crystal; symmetry; theory; formation energy from the elements [eV per atom]
rhombohedral Mg2ScWO6; #146; RPA@r²SCAN; -2.85